Simulation summary

formula, symmetry, functional, remark, net magnetic moment [μB per atom]
YIrH6, R-3m, DFT (r2SCAN), -, 0.00
Ba23SnMo8O48, P1, r2SCANh, -, 0.00
Sr2La6O9, R-3m, DFT (r2SCAN), the magnetic order is undecided, 0.09
LiSc3Al2, Fd-3m, DFT (r2SCAN), the magnetic order is undecided, 0.12
ScNb3N6, C2/m, DFT (r2SCAN), -, 0.00
RbHfAsS, P4/nmm, DFT (r2SCAN), -, 0.00
NiZr(BO3)2, R-3, r2SCAN+U, -, 0.00
Zr2GaN, P63/mmc, DFT (r2SCAN), -, 0.00
CaTh(AsO4)2, I-4, DFT (r2SCAN), -, 0.00
LiAlC, Pnma, DFT (r2SCAN), -, 0.00
La3SbO7, Cmcm, hybrid DFT (HSE06), -, 0.00
Ca6Mg23, Fm-3m, DFT (PBEsol), -, 0.00